First-principles data

crystal & method & elastic stiffness c44 [GPa] \\
\hline
dhcp gold & PET-OMat-S (machine-learned potential) & 9.42 \\